Simulation summary

W substituting for Rh at the Σ3 (111)[1-10] symmetric tilt grain boundary in CsCl-type RhAl, one solute atom per 0.61 nm²; GGA-PBEsol (remark: not checked against measurements); segregation energy from a substitutional site in bulk RhAl (negative if bound) (most stable site) -0.84 eV